Computed values

Calculations on I_Te in Cu₃NbS₂Te₂ in Cmm2, orthorhombic (sublattice concentration 1/8) with DFT (r2SCAN) yield a theoretical widest gap near the Fermi level of 0.913 eV and a theoretical gap between filled and empty levels of 0.101 eV. Calculations on Hf₃Mo₄Si₄Zr in Pm, monoclinic with hybrid DFT (HSE06) yield a theoretical band gap of 0.00 eV. With DFT-PBEsol, we obtain for In_Fe (15-fold site) in Fe₅Si₃ in P6₃/mcm, hexagonal (sublattice concentration 1/20) a density of states within about 0.4 eV of the Fermi level of 0.864 states/eV per atom, a spin polarisation near the Fermi level of -32.59 % and a largest spin moment on one atom of 1.813 μB. With PET-MAD-S 1.6 (machine-learned potential), we obtain for As₂B₄PSb in Cm, monoclinic a lowest optical phonon at the zone centre (negative if imaginary) of 117.6 cm⁻¹. Calculations on Ir4Mg3Si in Fmmm with hybrid DFT (HSE06) yield a theoretical band gap of 0.00 eV. With DFT (r2SCAN), we obtain for Al₂In₃P₃Sb₂(112̄0) surface in R3m, rhombohedral (slab thickness = 6.3 Å) an electron affinity of 4.62 eV. Calculations on a nanosheet of F₂O₆P₂Ti in P3̄m1, trigonal (1-layer-thick film) with DFT (LDA) (remark: doubtful: it includes the strain energy of another functional's geometry) yield a formation energy of -2.82 eV/atom. Calculations on F_B in AsB₂Ir₅Mg₂ in P4/mbm, tetragonal (sublattice concentration 1/12) with hybrid DFT (HSE06) (remark: doubtful) yield a substitution energy of 1.71 eV.